{"compound": "SrCd2Sn2", "space_group": "P21/m", "method": "PET-OMat-S (machine-learned potential)", "shear modulus (VRH average) [GPa]": 12.58, "Young's modulus (Voigt–Reuss–Hill average) [GPa]": 34.05, "Poisson's ratio νH in the Hill approximation": 0.354, "longitudinal wave speed cL in a polycrystal [km/s]": 2.980, "vt (polycrystal) [km/s]": 1.418, "Debye temperature from elastic constants [K]": 154.2}
{"compound": "Mg2Zn2SSe3", "space_group": "R3m", "method": "DFT-PBEsol", "atomic volume [Å³ per atom]": 23}